Computed values

When Fe5Ni [Cmmm] is calculated with r²SCAN, the largest atomic moment is 2.94 μB, the magnetisation is 2.45 T, the size of the spin polarisation at Fermi level is 33 % and the lead of parallel spins over the best other order is 180 meV per magnetic atom.